Calculated properties

Compound, System, Functional, Remark, Result
hydrogen-terminated Si(110) surface, "reaction GeCl2(g) + H* → GeHCl2* (insertion in a surface bond) at a surface Si atom, lateral cell area of 1.25 nm²", r2SCAN+rVV10, not checked against measurements, reactant adsorption energy (negative if bound) -0.52 eV; E_rxn (product vs. separated reactants) -0.94 eV
amorphous SiO2 surface with 4.1 OH groups per square nanometer, "reaction O-H* + SiH2Me2 → O-SiHMe2* + H2 (first ligand exchange), lateral cell size 1.45 nm²", r2SCAN+rVV10, not checked against measurements; one patch of a glass that a learned potential made, "E_ads before reaction (negative = bound) -0.60 eV; final-state energy with the by-product desorbed, referenced to the isolated reactants -1.27 eV; ΔE_rxn (separated reactants → separated products, best site found) -1.35 eV; E(adsorbed products before desorption) − E(separated reactants) -1.31 eV; energy of desorption of the volatile reaction product 0.04 eV"